Calculated properties

Calculations on the reaction MoO2(acac)2* → MoO(acac)2* + O* on Mo(110) precovered with 24.0 B per nm² (1.75 nm² cell, acac: acetylacetonate) with rev-vdW-DF2 (remark: the barrier may be too high, as the path starts above the reactants' lowest state; the search may have missed a lower arrangement of the layer) yield a Mo-O distance in the transition state (breaking bond) of 2.70 Å, a magnitude of the transition state's imaginary frequency (rigid slab) of 16 cm-1, a net Bader charge on the adsorbate in the transition state of -1.32 e and a zero-point correction to the forward barrier of 0.00 eV.
With rev-vdW-DF2, we obtain for the elementary step MoO2Cl2* → MoOCl2* + O* on tetragonal MoSi2(112) (Si termination) with CH3 pre-adsorbed at 6.5 per nm² (periodic surface cell of 1.24 square nanometres) (remark: the layer has a lower arrangement that the search missed; the surface itself rearranges; the layer rearranges into a higher form than its reference, and a lower one may exist; may include a further rebuilding of the surface) a Mo-O distance in the transition state (breaking bond) of 2.69 Å, a magnitude of the transition state's imaginary frequency (rigid slab) of 186 cm-1, a net Bader charge on the adsorbate in the transition state of -3.24 e and a zero-point correction to the forward barrier of -0.02 eV.